Calculated properties

PBEsol run on Ni3Ir in No. 123, point defect Pt_Ir, 1/8 substitution finished: density of states within about 0.4 eV of the Fermi level = 1.669 states/eV per atom, spin polarisation near the Fermi level = -19.00 %, net spin moment of the cell = 8.989 μB, largest spin moment on one atom = 0.588 μB
BEEF-vdW run on TaZn3 in P4/mmm, Al substituting for Zn (next to 4 Ta and 8 Zn), 1 in 24 finished: density of states within about 0.4 eV of the Fermi level = 0.298 states/eV per atom